Calculations on a Ga atom (bonded to 4 O; 3.09 Å from the defect) at an O vacancy holding one H (charge +1; as H on metal; the missing O was bonded to 1 In, 1 Ga and 2 Zn; nearest metals Zn at 1.9 Å, Zn at 1.9 Å, In at 2.2 Å, Ga at 2.5 Å and Ga at 3.6 Å) in non-crystalline In–Ga–Zn oxide with [In]:[Ga]:[Zn] = 1:4:1 with DFT-r2SCAN (remark: such values missed their lab check; a learned potential made the glass) yield a quadrupole interaction constant C_Q of the ⁷¹Ga nucleus of 11.5 MHz and a quadrupolar asymmetry parameter ηQ of 0.15.
With LAK on r2SCAN geometries, we obtain for a Ga atom (bonded to 4 O; 3.83 Å from the defect) at interstitial H (charge -1; as a hydroxyl; nearest metals Ga at 2.4 Å, In at 2.6 Å, Ga at 2.7 Å, Ga at 2.9 Å and Ga at 2.9 Å) in amorphous In-Ga-O with In:Ga = 1:5 (remark: such values missed their lab check; a learned potential made the glass; metals trap two of the electrons, and in HSE06 such forms are almost never as stable as charge +1) a quadrupole interaction constant C_Q of the ⁷¹Ga nucleus of 12.0 MHz.
Calculations on a Ga atom (bonded to 4 O at 1.83 to 1.90 Å) in amorphous Ga-Zn-O with Ga:Zn = 2:1 (melt-quench model no. 4, without defects) with HSE06 on r2SCAN geometries (remark: such values missed their lab check; a learned potential made the glass) yield a quadrupole interaction constant C_Q of the ⁷¹Ga nucleus of 20.0 MHz.
Calculations on a Ga atom (with a share of the trapped electrons; neighbours O at 1.83, 1.87 and 1.97 Å; nearest metal Ga at 2.52 Å; 1.8 Å from the defect) at an O vacancy (charge 0; the missing O was bonded to 3 Ga; nearest metals Ga at 1.4 Å, Ga at 1.8 Å, Ga at 2.2 Å, Ga at 2.8 Å and Ga at 3.0 Å) in amorphous-phase Ga2O3 with HSE06 on r2SCAN geometries (remark: such values missed their lab check; a learned potential made the glass; the sign means little, as η is near 1) yield a quadrupole interaction constant C_Q of the ⁷¹Ga nucleus of -22.9 MHz and a quadrupolar asymmetry parameter ηQ of 0.90.